Simulation summary

DFT-PBEsol predicts that OSc2Zr (Cmmm) has a density of electronic states g(E) within roughly 0.4 eV on either side of the Fermi level of 0.908 states/eV per atom. DFT-HSE06 gives Zn_Al (site 3 of 3) in Al3As3InP (Pmm2) (1 of 12 replaced) a calculated largest gap near EF of 1.760 eV and a calculated energy separation between the highest filled and lowest empty states of 0.000 eV. DFT-PBEsol predicts that S_N (next to 3 V and 3 Zr) in N5Ti2VZr2 (R3m) (1 of 20 replaced) (remark: doubtful: the cells may be in different spin or electronic states, so their differences needn't come from the stated change) has a DOS spin polarization near EF of 1.29 %, a net magnetic moment of the simulation cell (spin only) of 0.415 Bohr magnetons and a maximum spin magnetic moment on a single atom of 0.508 Bohr magnetons. DFT-PBEsol predicts that AlAsHf2Ni2 (I-42d) has an average volume per atom of 16.4 Å3/atom. DFT-r2SCAN predicts that Na_Pd in kotulskite (PdTe) (1 of 16 replaced) has a substitutional energy of -0.37 eV. HSE12s+SOC gives the (0 0 1) facet of NbSi (P2_13) (7.5 Å thin film) (remark: doubtful: it includes the strain energy of another functional's geometry) a specific surface energy of 2.14 J m⁻². rVV10 predicts that SnGeO3 (P21/c) has a unit cell dimension a of 6.712 Å, a b of 9.050 Å and a unit cell dimension c of 5.921 Å. r2SCAN+rVV10 gives Pt_Ni (site 2 of 5) in CoNi12Rh3 (P4/mmm) (4.17% Pt doping) a density of electronic states g(E) within roughly 0.4 eV on either side of the Fermi level of 1.089 states/eV per atom, a DOS spin polarization near EF of -66.46 %, a net magnetic moment of the simulation cell (spin only) of 28.83 Bohr magnetons and a maximum spin magnetic moment on a single atom of 2.063 Bohr magnetons. PET-OMAD-S (machine-learned potential) gives I_Te in Te3Ti2 (R-3) (1 of 18 replaced) a substitutional energy of 0.14 eV. DFT-PBEsol predicts that neutral V_Cs (4-fold site) in As2Cs4Zn (R-3m) (28-atom supercell, referenced to the pure elements) has a ΔEf of 1.64 eV. DFT-r2SCAN predicts that the (110) surface of Ti5Mn4Cu (P4/mmm) (4.2 Å film) (remark: doubtful) has a work function φ of 4.12 eV. DFT-r2SCAN gives neutral V_Sr (16-fold site) in GaSrZn (Imm2) (simulation box of 24 atoms) an average outward breathing displacement of the defect's nearest neighbours of -0.054 Å and a largest atomic shift in the host crystal of 0.106 Å. r2SCAN+rVV10 gives the (001) surface of TiTa (P4/nmm) (12.9 Å film) a density of electronic states g(E) within roughly 0.2 eV on either side of the Fermi level of 1.550 states/eV per atom. r2SCAN+SOC gives neutral V_Sn (site 3 of 3) in Ge4Sn3 (P-1) (supercell size: 28 atoms, chemical potential limit: Ge-rich) (remark: doubtful: it includes the strain energy of another functional's geometry) a ΔEf of 2.37 eV. vdW-DF2 gives the (110) surface of VRuGa (I4mm) (10.6 Å film) (remark: doubtful: it includes the strain energy of another functional's geometry) a specific surface energy of 1.01 J m⁻². SG4 predicts that the (1 0 0) facet of AgAu8Pd2 (C2/m) (14.0 Å thin film) (remark: doubtful) has a density of electronic states g(E) within roughly 0.2 eV on either side of the Fermi level of 0.366 states/eV per atom.